Simulation summary

ωB97X-D3(BJ) run on gas-phase protolysis Co(acac)2 + (CH3)3CNH2 → Co((CH3)3CNH)(acac) + Hacac, Hacac: acetylacetone (enol), acac: acetylacetonate finished: distance between the newly bonded Co and N atoms in the first product = 1.82 Å, Mayer bond order (MBO) of the newly formed Co–N bond in the first product = 0.97, net atomic charge of Co in the first product by Hirshfeld partitioning = 0.41 e, H-O distance (new bond, second product) = 1.01 Å, Mayer's bond order for the new hydrogen-oxygen bond in the second-listed product = 0.86